Computed values

cubic yttrium oxide [No. 206], Si–Zr defect pair (Si<sub>Y</sub>–Zr<sub>Y</sub>), charge +1, spin 1/2, on the Y site with 6 O at a mean 2.28 Å and the Y site with 6 O at a mean 2.28 Å, about C1 symmetry, nucleus: O with 1 Zr at 2.14 Å and 3 Y at 2.29 to 2.36 Å, 2.14 Å from the atom with the most spin | r2SCAN on HSE06 geometries (remark: this charge is never the stable one) | ¹⁷O NQCC: -1.20 MHz | spin-up minus spin-down electron count in the atom's Voronoi cell: 0.023 electrons
rutile SnO2 [P42/mnm], In on Sn's site next to Nb on Sn's site, charge +1, spin 1/2, about Cs symmetry, nucleus: O with 2 Sn at 2.16 to 2.18 Å and 1 In at 2.28 Å, with the most spin | r2SCAN on HSE06 geometries | ¹⁷O NQCC: -7.97 MHz | spin-up minus spin-down electron count in the atom's Voronoi cell: 0.648 electrons
rutile titanium dioxide [No. 136], Ni-for-Ti substitution (Ni<sub>Ti</sub>), charge +1, spin 1/2, about C1 symmetry, nucleus: O with 1 Ni at 1.88 Å and 2 Ti at 1.90 to 2.10 Å, 2.6 Å from the atom with the most spin | r2SCAN on HSE06 geometries (remark: this charge is never the stable one; the ground state is unsure) | ¹⁷O NQCC: -7.07 MHz | spin-up minus spin-down electron count in the atom's Voronoi cell: 0.026 electrons
theta-alumina, F–vacancy defect pair (F<sub>O</sub>–V<sub>O</sub>), charge 0, spin 1/2, on the O site with 3 Al at a mean 1.83 Å and the O site with 3 Al at a mean 1.79 Å, about C1 symmetry, nucleus: O with 3 Al at 1.75 to 1.89 Å, 3.09 Å from the atom with the most spin | r2SCAN on HSE06 geometries | ¹⁷O NQCC: 2.63 MHz | spin-up minus spin-down electron count in the atom's Voronoi cell: 0.037 electrons
MgO [Fm-3m], N on O's site next to Ti on Mg's site, charge -1, spin 1, about C2 symmetry, nucleus: O with 5 Mg at 2.03 to 2.14 Å and 1 Ti at 2.19 Å, 2.19 Å from the atom with the most spin, mean of 2 alike | r2SCAN on HSE06 geometries | ¹⁷O NQCC: -0.24 MHz | spin-up minus spin-down electron count in the atom's Voronoi cell: 0.042 electrons
β-Ga2O3 [C2/m], Fe on Ga's site next to In on Ga's site, charge +1, spin 2, on the Ga site with 6 O at a mean 2.00 Å and the Ga site with 6 O at a mean 2.00 Å, about C1 symmetry, nucleus: O with 1 Fe at 1.82 Å, 1 Ga at 1.89 Å and 1 In at 2.17 Å, 1.82 Å from the atom with the most spin | r2SCAN on HSE06 geometries (remark: the ground state is unsure) | ¹⁷O NQCC: -5.18 MHz | spin-up minus spin-down electron count in the atom's Voronoi cell: 0.079 electrons
o-hafnium oxide [No. 29], Zr–vacancy defect pair (Zr<sub>Hf</sub>–V<sub>O</sub>), charge +1, spin 1/2, on the O site with 3 Hf at a mean 2.10 Å, about C1 symmetry, nucleus: O with 4 Hf at 2.09 to 2.34 Å, 4.46 Å from the atom with the most spin | HSE06 (remark: the electron may be partly the host's own; the sign means little, as η is near 1) | ¹⁷O NQCC: 0.96 MHz | EFG asymmetry parameter η: 0.98
bixbyite In2O3 [Ia-3], Tc on In's site, charge +2, spin 1, on the In site with 6 O at a mean 2.19 Å, about C2 symmetry, nucleus: O with 1 Tc at 1.92 Å and 3 In at 2.31 to 2.36 Å, 1.92 Å from the atom with the most spin, mean of 2 alike | r2SCAN on HSE06 geometries | ¹⁷O NQCC: 3.10 MHz | spin-up minus spin-down electron count in the atom's Voronoi cell: 0.092 electrons
zircon-type ZrSiO<sub>4</sub>, oxygen–silicon divacancy (V<sub>O</sub>–V<sub>Si</sub>), charge -1, spin 1/2, about C1 symmetry, nucleus: O with 2 Zr at 2.07 to 2.15 Å and 1 O at 2.23 Å, with the most spin | r2SCAN on HSE06 geometries (remark: this charge is never the stable one) | ¹⁷O NQCC: -14.2 MHz | spin-up minus spin-down electron count in the atom's Voronoi cell: 0.846 electrons
monoclinic ZrO2 [P21/c], Al on Zr's site next to Ga on Zr's site, charge -1, spin 1/2, about C1 symmetry, nucleus: O with 1 Al at 1.94 Å and 1 Zr at 2.23 Å, with the most spin | r2SCAN on HSE06 geometries (remark: this charge is never the stable one) | ¹⁷O NQCC: -12.7 MHz | spin-up minus spin-down electron count in the atom's Voronoi cell: 0.755 electrons
HfSiO4 [I41/amd], B on Si's site next to Si on Hf's site, charge 0, spin 1/2, about C1 symmetry, nucleus: O with 1 Si at 1.68 Å and 1 Hf at 2.49 Å, with the most spin | PBEsol on HSE06 geometries (remark: a lower, rearranged state exists; the sign means little, as η is near 1) | ¹⁷O NQCC: 9.88 MHz
rutile GeO2 [P42/mnm], Fe on Ge's site, charge -1, spin 5/2, about D2h symmetry, nucleus: O with 3 Ge at 1.87 to 1.90 Å, 4.44 Å from the atom with the most spin, mean of 8 alike | r2SCAN on HSE06 geometries | ¹⁷O NQCC: 7.89 MHz | spin-up minus spin-down electron count in the atom's Voronoi cell: 0.004 electrons
A-type lanthanum oxide, Zn-for-La substitution (Zn<sub>La</sub>), charge 0, spin 1/2, about Cs symmetry, nucleus: O with 4 La at 2.38 to 2.46 Å, 2.97 Å from the atom with the most spin, mean of 2 alike | r2SCAN on HSE06 geometries (remark: a lower, rearranged state exists) | ¹⁷O NQCC: -0.79 MHz | spin-up minus spin-down electron count in the atom's Voronoi cell: 0.030 electrons
HfZrO4 [Pc], Mg on Hf's site next to Ta on Hf's site, polar orthorhombic phase, Hf and Zr in alternate (001) planes, charge -2, spin 1/2, about C1 symmetry, nucleus: O with 1 Ta at 2.01 Å and 2 Zr at 2.07 to 2.15 Å, 2.01 Å from the atom with the most spin | HSE06 (remark: the sign means little, as η is near 1) | ¹⁷O NQCC: 1.13 MHz | EFG asymmetry parameter η: 0.91
alpha-quartz SiO2 [P3221], Mg on Si's site next to S on O's site, charge +1, spin 1/2, about C1 symmetry, nucleus: O with 1 S at 1.59 Å and 1 Si at 1.72 Å, 1.59 Å from the atom with the most spin | r2SCAN on HSE06 geometries (remark: this charge is never the stable one) | ¹⁷O NQCC: -10.2 MHz | spin-up minus spin-down electron count in the atom's Voronoi cell: 0.134 electrons
wurtzite zinc oxide, Ag–vacancy defect pair (Ag<sub>Zn</sub>–V<sub>Zn</sub>), charge -2, spin 1/2, about Cs symmetry, nucleus: O with 2 Zn at 1.89 Å and 1 Ag at 1.97 Å, 1.97 Å from the atom with the most spin | PBEsol on HSE06 geometries (remark: the sign means little, as η is near 1) | ¹⁷O NQCC: 5.40 MHz